Calculated properties

uncovered (111) face of iridium, band of the antisymmetric C-H stretch of CH3 bonded to Ir (2 modes per cell) at the reacting site after the step Pt(MeCp)Me3 → Pt(MeCp)Me2* + Me*, slab model with a cell area of 1.0 nm²
functional: PBEsol
remark: such values missed their lab check in r2SCAN+rVV10; other bonds also changed, which the equation doesn't show; the product may have lower forms
harmonic band position averaged over modes with intensities as weights: 3021 cm-1

uncovered (111) face of silver, band of the umbrella of CH3 bonded to N (mixed with the antisymmetric deformation of CH3 bonded to Si; 2 modes per cell) at the reacting site after the step SiMe3(NMe2) → SiMe3* + NMe2*, slab model with a cell area of 1.2 nm²
functional: r2SCAN+rVV10
remark: such values missed their lab check in r2SCAN+rVV10; the product may have lower forms
harmonic band position averaged over modes with intensities as weights: 1431 cm-1
harmonic frequency of the deuterated isotopologue (D replacing H): 1097 cm-1

Si(100)-(2×1) with the dangling bond of each dimer atom saturated by H, gain peak (mostly the antisymmetric deformation of CH3 bonded to O) in the infrared difference spectrum (after less before, reacting groups only, field normal to the surface, 20 cm-1 line width) of the step Si-H* + Hf(OMe)4 → Si-Hf(OMe)3* + MeOH, slab model with a cell area of 1.2 nm²
functional: r2SCAN+rVV10
remark: the product may have lower forms
harmonic wavenumber: 1482 cm-1

2H-molybdenum disulfide [P6_3/mmc], H–vacancy complex (H(i)–V(S)), 2H polytype, at the measured lattice, charge +1, C3v symmetry, local vibrational mode: the 2nd highest of 2, 2-fold degenerate
functional: PBEsol
harmonic wavenumber: 786 cm-1

amorphous InGaZnO4 surface with 6.9 OH groups per nm², band of the bend of OH bonded to Ga and Mo (one mode per cell) at the reacting site before the step O-H* + O-MoO2Cl* → (O)2MoO2* + HCl (earlier: MoO2Cl2 binds at O-H and loses Cl as HCl), slab model with a cell area of 1.2 nm²
functional: rev-vdW-DF2
remark: such values missed their lab check in r2SCAN+rVV10; one small patch, and a learned potential made the glass
harmonic wavenumber: 878 cm-1

low-cristobalite SiO2(101) (single-silanol coverage: 4.9 nm⁻²), band of the antisymmetric Si-O stretch of O bonded to two Si (mixed with the rock of CH3 bonded to N; one mode per cell) at the reacting site after the step O-SiMe3* + SiH(NMe2)3 → O-SiH(NMe2)2* + SiMe3(NMe2) (earlier: SiMe3(NMe2) binds at O-H and loses NMe2 as HNMe2), slab model with a cell area of 1.6 nm²
functional: rev-vdW-DF2
remark: such values missed their lab check in r2SCAN+rVV10; the product may have lower forms
harmonic wavenumber: 1076 cm-1

uncovered (0001) face of ruthenium, loss peak (mostly the umbrella of CH3 bonded to Ru and Si) in the infrared difference spectrum (after less before, reacting groups only, field normal to the surface, 20 cm-1 line width) of the step SiMe3* → SiMe2* + Me* (earlier: SiMe3(NMe2) dissociates at its bond to NMe2), slab model with a cell area of 1.0 nm²
functional: r2SCAN+rVV10
remark: such values missed their lab check in r2SCAN+rVV10; the product may have lower forms
harmonic wavenumber: 1302 cm-1

sapphire (alumina), Ga–C complex (Ga(Al)–C(Al)), charge +2, C1 symmetry, local vibrational mode: the highest of 3
functional: HSE06 at r2SCAN's lattice
remark: its lab check passed, but had no case like this
harmonic wavenumber: 1462 cm-1

β-Si3N4(0001) covered with NH2 (6.0 nm⁻²) and NH (6.0 nm⁻²), band of the Si-N stretch of NH2 bonded to Si (mixed with the motion of the slab's own bonds; rock of NH2 bonded to Si; 5 modes per cell) at the reacting site after the step N-H* + HfI4 → N-HfI3* + HI, slab model with a cell area of 1.5 nm²
functional: r2SCAN+rVV10
remark: such values missed their lab check in r2SCAN+rVV10; the product may have lower forms
harmonic band position averaged over modes with intensities as weights: 857 cm-1
harmonic frequency of the deuterated isotopologue (D replacing H): 799 cm-1

hydroxyl-terminated MgO(111) (bridging OH, 13.1 nm⁻²), band of the bend of OH bonded to Hf and three Mg (one mode per cell) at the reacting site after the step O-H* + Hf(NMe2)4 → O-Hf(NMe2)3* + HNMe2, slab model with a cell area of 0.9 nm²
functional: r2SCAN+rVV10
remark: such values missed their lab check in r2SCAN+rVV10; the product may have lower forms
harmonic wavenumber: 831 cm-1
harmonic frequency of the deuterated isotopologue (D replacing H): 607 cm-1

rutile GeO2 [P42/mnm], F on O's site next to Si on Ge's site, charge +1, C2v symmetry, local vibrational mode: the highest of 2, mostly of atoms other than the defect's Si and F
functional: HSE06 at r2SCAN's lattice
remark: its lab check passed, but had no case like this; may lie within the host's longitudinal optical band
harmonic wavenumber: 900 cm-1

germanium, O–Si complex (O(i)–Si(Ge)), at the measured lattice, charge 0, Cs symmetry, local vibrational mode: the 3rd highest of 4, mainly a stretch of Ge-Si
functional: HSE06
harmonic vibrational frequency (64-site supercell, single k-point): 422 cm-1

4H-silicon carbide [P6_3mc], defect pair of a substitutional vanadium impurity at the Si site and a substitutional P impurity at the Si site, 4H polytype, charge +1, C1 symmetry, local vibrational mode: the only one, mostly of atoms other than the defect's P, in a phonon gap
functional: PBEsol at r2SCAN's lattice
remark: its lab check passed, but had no case like this
harmonic wavenumber: 676 cm-1

bare Rh(111), band of the antisymmetric C-H stretch of CH3 bonded to Si (6 modes per cell) at the reacting site after the step SiMe3(NMe2) → SiMe3* + NMe2*, 1.0 nm² cell
functional: rev-vdW-DF2
remark: such values missed their lab check in r2SCAN+rVV10; the product may have lower forms
harmonic band position averaged over modes with intensities as weights: 2982 cm-1

hydroxylated monoclinic HfO2(-111), with 2.3 terminal OH and 2.3 bridging OH per nm², band of the bend of OH bonded to two Hf (the lower in wavenumber of 2 such; 2 modes per cell) at the reacting site before the step O-H* + ZrCl4 → O-ZrCl3* + HCl, 1.3 nm² cell
functional: rev-vdW-DF2
remark: such values missed their lab check in r2SCAN+rVV10
harmonic band position averaged over modes with intensities as weights: 939 cm-1

uncovered (110) face of molybdenum, band of the bend of CH bonded to two C and two Mo (mixed with the bend of CH bonded to two C and Mo; skeletal bend at CH bonded to two C and two Mo; the highest in wavenumber of 3 such; one mode per cell) at the reacting site after the step aniline → NHPh* + H* (aniline dissociates at a bond to H), slab model with a cell area of 1.1 nm²
functional: rev-vdW-DF2
remark: such values missed their lab check in r2SCAN+rVV10; the product may have lower forms
harmonic wavenumber: 962 cm-1

clean InAs(110), band of the antisymmetric Mo-O stretch of O bonded to In and Mo (one mode per cell) at the reacting site after the step MoO2Cl2 → MoO2Cl* + Cl*, slab model with a cell area of 1.6 nm²
functional: r2SCAN+rVV10
remark: the product may have lower forms
harmonic wavenumber: 870 cm-1

cubic boron arsenide [F-43m], vacancy–C complex (V(B)–C(As)), charge 0, C3v symmetry, local vibrational mode: the 5th highest of 5, 2-fold degenerate, in a phonon gap
functional: r²SCAN
remark: its lab check passed, but had no case like this; a nearby empty level may soften the modes too much; another spin is lower in r2SCAN
harmonic wavenumber: 406 cm-1
harmonic frequency with ¹³C substituted for ¹²C at the defect C atom: 401 cm-1

rutile (titanium dioxide), H–Mg complex (H(i)–Mg(Ti)), charge -1, C1 symmetry, local vibrational mode: the highest of 2, mainly a stretch of O-H
functional: r²SCAN
remark: the perfect host has unstable modes in r2SCAN
harmonic wavenumber: 3553 cm-1
harmonic vibrational frequency of the deuterated defect (H → D): 2584 cm-1
harmonic wavenumber after ¹⁶O → ¹⁸O isotopic substitution of one oxygen atom 0.97 Å from the defect's hydrogen: 3542 cm-1

calcium fluoride [Fm-3m], O–O complex (O(F)–O(F)), charge 0, D2h symmetry, local vibrational mode: the highest of 3, mainly a stretch of O-O
functional: r²SCAN
harmonic wavenumber: 803 cm-1
vibrational frequency in the harmonic approximation with both oxygen atoms of the defect as oxygen-18 rather than oxygen-16: 757 cm-1

m-zirconia, Si–Al complex (Si(Zr)–Al(Zr)), charge -1, C1 symmetry, local vibrational mode: the 3rd highest of 3
functional: r²SCAN
remark: its lab check passed, but had no case like this; may lie within the host's longitudinal optical band
harmonic wavenumber: 853 cm-1
harmonic vibrational frequency (72-site supercell, single k-point): 858 cm-1
harmonic LVM frequency ω with ³⁰Si instead of ²⁸Si as the defect Si atom: 847 cm-1

H:Si0.5Ge0.5(100)-2×1 with both atoms of every dimer singly H-terminated, band of the antisymmetric Hf-N stretch of N bonded to two C and Hf (mixed with the rock of CH3 bonded to N; symmetric N-C stretch of CH3 bonded to N; 2 modes per cell) at the reacting site after the step Si-H* + Hf(NMe2)4 → Si-Hf(NMe2)3* + HNMe2, slab model with a cell area of 1.2 nm²
functional: PBEsol
remark: one random arrangement of the alloy; the product may have lower forms
harmonic band position averaged over modes with intensities as weights: 529 cm-1

wurtzite ZnO [P63mc], Ag on Zn's site next to Si on Zn's site, charge +2, C1 symmetry, local vibrational mode: the 2nd highest of 4
functional: r²SCAN
remark: its lab check passed, but had no case like this
harmonic wavenumber: 821 cm-1
harmonic LVM frequency ω with ³⁰Si instead of ²⁸Si as the defect Si atom: 809 cm-1
harmonic wavenumber after ¹⁶O → ¹⁸O isotopic substitution of one oxygen atom 1.67 Å from the defect's silicon: 807 cm-1

zinc-blende GaP [F-43m], Si on Ga's site next to Si on Ga's site, charge 0, Cs symmetry, local vibrational mode: the 3rd highest of 6
functional: r²SCAN
remark: the structure may be metastable in r2SCAN
harmonic wavenumber: 472 cm-1
harmonic vibrational frequency (64-site supercell, single k-point): 473 cm-1
ω_harm (both defect Si atoms as ³⁰Si instead of ²⁸Si): 463 cm-1

GaN(10-10) slab with a single H adsorbed on every top-layer N and a single NH2 on every top-layer Ga, band of the scissor of NH2 bonded to Ga and Hf (mixed with the scissor of NH2 bonded to Ga; one mode per cell) at the reacting site after the step N-H* + HfCl4 → N-HfCl3* + HCl, slab model with a cell area of 1.0 nm²
functional: r2SCAN+rVV10
remark: the product may have lower forms
harmonic wavenumber: 1544 cm-1
harmonic frequency of the deuterated isotopologue (D replacing H): 1133 cm-1

TiN(111) with 1 ML O in the next-layer N positions and H on one third of the O, band of the antisymmetric Ti-O stretch of O bonded to three Ti (16 modes per cell), slab model with a cell area of 0.9 nm²
functional: rev-vdW-DF2
remark: such values missed their lab check in r2SCAN+rVV10; an idealized termination
harmonic band position averaged over modes with intensities as weights: 407 cm-1

gallium arsenide, H–vacancy complex (H(i)–V(Ga)), charge -2, C3v symmetry, local vibrational mode: the highest of 2, mainly a stretch of As-H
functional: RPBE at r2SCAN's lattice
harmonic vibrational frequency (64-site supercell, single k-point): 2071 cm-1

zincblende ZnS(110) surface with one H2S adsorbed per surface Zn atom and 1/3 of the molecules dissociated to SH + H, gain peak (mostly the symmetric C-H stretch of CH3 bonded to Si) in the infrared difference spectrum (after less before, reacting groups only, field normal to the surface, 20 cm-1 line width) of the step S-H* + SiMe3(NMe2) → S-SiMe3* + HNMe2, slab model with a cell area of 1.2 nm²
functional: r2SCAN+rVV10
remark: the product may have lower forms
harmonic wavenumber: 3012 cm-1